DFT results

Within ωB97M-V/SMD//B3LYP-D4, the intermediate in the aqueous oxidation of the Si-C bond of Si(OH)3-CH2SiH3 (a cluster model of SiC or SiCO) by HO2⁻ (3 further explicit waters, etchant at 1 mol/L, multistep oxidation; at this point: adduct) is found to have a Si-C Wiberg bond order (bond to the leaving group) of 0.72, an intrinsic atomic orbital charge on the central Si of 1.76 e and an intrinsic atomic orbital charge on the leaving C of -1.11 e. Within r2SCAN+rVV10//rev-vdW-DF2, the reaction HCl* → Cl* + H* on Si-terminated C54-TiSi2(111) precovered with 10.3 Cl per nm² (1.36 nm² cell) (remark: not checked against measurements; the surface itself rearranges; the layer rearranges into a lower form than its reference; an adsorbed state may be short-lived; the layer has a lower arrangement that the search missed; may include a further rebuilding of the surface) is found to have a reaction energy (each species adsorbed separately) of -0.87 eV. Within a collision-limit estimate on PBE0-D3(BJ), the gas-phase reaction ZrBr(OMe)3 → ZrBr(OMe)2 + OMe (remark: not checked against measurements) is found to have a log10 of an upper bound on the high-pressure rate constant in s⁻¹ (200 °C) of -30.8, a log10 of an upper bound on the high-pressure rate constant in s⁻¹ (300 °C) of -22.0 and a log10 of an upper bound on the high-pressure rate constant in s⁻¹ (400 °C) of -15.8. Within hybrid DFT (HSE06), the V_Ga defect in wurtzite gallium nitride (charge -1, spin 1, about Cs symmetry, nucleus: Ga with 4 N at 1.86 to 1.99 Å, 3.32 Å from the atom with the most spin, mean of 2 alike) (remark: the isotropic part lacks core polarization) is found to have an isotropic ⁶⁹Ga hyperfine coupling a of -5.29 MHz and an axial ⁶⁹Ga hyperfine coupling b (A∥ = a + 2b) of -0.17 MHz. Within ωB97M-V/C-PCM//B3LYP-D4 with no outer waters, the aqueous equilibrium [NbO(OH)4(H2O)]⁻ + C2H2O4 ⇌ [NbO(C2O4)(OH)2(H2O)]⁻ + 2 H2O (ligand, in any protonation state: oxalate) (remark: not checked against measurements, and ωB97M-V/SMD's mean absolute error on binding constants is 8.1 log units) is found to have a log10 of the equilibrium constant at 25 °C of 19.7. An N atom (in C6H18HfN3; bonded to 2 C and Hf, and to Ge of the surface) of the adsorbed product of the step Hf(NMe2)4 → Hf(NMe2)3* + NMe2* on bare Ge(100) slab with p(2×2) dimer buckling (areal coverage of 0.78 per square nanometer) was studied in r2SCAN+rVV10 (remark: the product may have lower forms), where its bond length N-C equals 1.47 Å, its bond length N-Hf equals 2.23 Å, its bond length N-Ge (to the surface) equals 2.03 Å and its height above the adsorbate-free surface's top heavy atom equals 1.2 Å. a shorted capacitor of wurtzite AlN (0001) between Ir(001) electrodes (8 cation planes thick, fcc Ir strained to fit the film, abrupt single-domain model) was studied in RPBE on r2SCAN+rVV10 geometries (remark: the same calculation in HSE06 missed its lab check), where its electron barrier (interface that the polarization points away from) equals 2.69 eV, its electron barrier (interface that the polarization points toward) equals 3.20 eV, its hole barrier (interface that the polarization points away from) equals 1.67 eV and its hole barrier (interface that the polarization points toward) equals 1.15 eV. Within DFT (r2SCAN), cleavage through a sheet of Ti on Si sites in the (111) plane of Si in Fd-3m (1.95 Ti per nm² or 1 per 4 primitive cells of the plane, neutral cell, cut between atomic planes 2.36 Å apart) is found to have a traction (at a rigid opening of 0.25 Å) of 15.7 GPa, a traction (at a rigid opening of 0.45 Å) of 19.8 GPa, a traction (at a rigid opening of 0.6 Å) of 20.5 GPa, a traction (at a rigid opening of 0.65 Å) of 20.5 GPa, a traction (at a rigid opening of 0.9 Å) of 18.9 GPa and a traction (at a rigid opening of 1.4 Å) of 13.1 GPa. the surface reaction SiCl2OCH(CH2N(CH3)2)(CH3)(ads) → dmap(ads) + SiCl2(ads) on NiSi2(111) (Si termination) (dmap: 1-dimethylamino-2-propoxide) was studied in optB88-vdW//rev-vdW-DF2 (remark: not checked against measurements), where its reaction energy (each species adsorbed separately) equals 0.29 eV. Within hybrid DFT (HSE06), a Si atom (bonded to 4 Si at 2.35 to 2.44 Å; 3.8 Å from the defect's centre; 3.2 Å into the Si from the interface) at a Si vacancy (charge 0; 0.6 Å into the Si from the interface) in a stack of Si4O5N2/Si(001) (remark: one small model of the interface; atoms move off their sites) is found to have an intrinsic-atomic-orbital (IAO) charge of Si (ground state) of -0.04 e. Within ωB97M-V//ωB97X-D3(BJ), the gas-phase dissociative ionization e⁻ + Ti(vinyl)(OMe)3 → Ti(vinyl)(OMe)2⁺ (rearranged) + OCH3 + 2 e⁻ (remark: not checked against measurements) is found to have a thermochemical threshold energy at 0 K of 10.56 eV. Within harmonic transition-state theory on optB88-vdW//rev-vdW-DF2, the reaction C2H5* → CH3CH* + H* on N/Ti-terminated TiN(100) (remark: the same calculation in rev-vdW-DF2 missed its lab check on barriers) is found to have a log10 of the forward rate constant in s⁻¹ (200 °C) of -7.7, a log10 of the forward rate constant in s⁻¹ (300 °C) of -4.3, a log10 of the forward rate constant in s⁻¹ (400 °C) of -1.8 and a log10 of the backward rate constant in s⁻¹ (300 °C, per site at unit coverages) of 8.2.